DFT results

[HSE06] CaZn2P2 (No. 164): net magnetization = 0.00 μB per atom
[HSE06] Tb2Se2S (No. 71) (remark: 4f levels left out): calculated Eg = 1.72 eV